First-principles data

Calculations on the gas-phase reaction GaMe2(OiPr) + H2O → GaMe(OH)(OiPr) + CH4 with r2SCAN-D4//PBE0-D3(BJ) (remark: not checked against measurements; the barrier from the reactants' complex may be much higher) yield a single-step enthalpy of the transition state relative to separated reactants at 298 K of 43.3 kJ mol⁻¹.
With r2SCAN-D4//ωB97X-D3(BJ), we obtain for the gas-phase ligand exchange Cu(dmap)2 + SiH2Cl2 → Cu(dmap)Cl + SiH2ClOCH(CH2N(CH3)2)(CH3) (dmap: 1-dimethylamino-2-propoxide) (remark: not checked against measurements; the saddle lies below the separated products) a 298 K activation enthalpy for the doublet channel measured from the separated-reactant asymptote of -44.3 kJ mol⁻¹.
With ωB97M-V//ωB97X-D3(BJ), we obtain for the gas-phase oxidative addition PtCl2(CO) + HI → PtHCl2I(CO) (remark: this method missed its lab check on activation energies; the saddle lies below the product) an activation enthalpy ΔH‡ at 298 K for the singlet pathway from isolated reactants of -34.6 kJ mol⁻¹.
Calculations on the gas-phase reaction Ru(EtCp)(dmpd) + H2 → Ru(dmpd)H + EtCpH (dmpd: 2,4-dimethylpentadienyl) with PBE0-D3(BJ) (remark: not checked against measurements; the saddle lies below the separated products; oxidative addition wasn't searched) yield a single-step enthalpy of the transition state relative to separated reactants at 298 K of 181.2 kJ mol⁻¹ and an entropy of activation at 298 K and 1 bar (elementary step, from separated reactants) of -114 J/(mol K).